{"formula": "Mn₇O₈", "sg": "I4̄", "xc": "r²SCAN+U", "calculated direct band gap [eV]": 0.63}
{"formula": "ThTiO₄", "sg": "I4₁/a", "xc": "r2SCAN", "ρ [g cm⁻³]": 7.27, "atomization energy per atom [eV per atom]": 7.41}
{"formula": "RbK₂Br₃", "sg": "I4/mmm", "xc": "r²SCAN+rVV10", "net spin moment [μB/atom]": 0.00}
{"formula": "Co4Ga3Ge", "sg": "R3", "xc": "r2SCAN", "site magnetic moment (max.) [μB]": 0.98, "μ0M [T]": 0.38, "magnitude of the spin polarization at the Fermi level [%]": 72}